{"formula": "glassy In2O3", "case": "O atom (of a hydroxyl; neighbours In at 2.13 Å (which has 6 O), In at 2.29 Å (6 O), In at 2.36 Å (6 O); H at 0.997 Å; 1.0 Å from the defect) at interstitial H (charge -1; as a hydroxyl; nearest metals In at 2.6 Å, In at 2.7 Å, In at 2.8 Å, In at 2.9 Å and In at 2.9 Å)", "xc": "r²SCAN ΔSCF", "remark": "a learned potential made the glass; it may ionize in a larger cell; metals trap two of the electrons, and in HSE06 such forms are almost never as stable as charge +1; includes a lasting rearrangement of the glass; without the cell's charged background, about 0.2 eV higher per unit of positive charge", "O 1s core-level binding energy shift relative to the O average in the defect-free film [eV]": 1.36}
{"formula": "amorphous InGaZnO_x (In/Ga/Zn molar ratio 3/1/2)", "case": "O atom (neighbours Zn at 2.02 Å (which has 4 O), Zn at 2.02 Å (4 O), In at 2.08 Å (5 O), In at 2.10 Å (5 O); 2.67 Å from the defect) at an O vacancy (charge +2; the missing O was bonded to 4 In; nearest metals In at 2.0 Å, In at 2.3 Å, In at 2.4 Å, In at 2.4 Å and Ga at 3.3 Å)", "xc": "r²SCAN ΔSCF", "remark": "not checked against measurements; a learned potential made the glass; includes a lasting rearrangement of the glass; without the cell's charged background, about 0.2 eV higher per unit of positive charge", "O 1s core-level binding energy shift relative to the O average in the defect-free film [eV]": 0.82}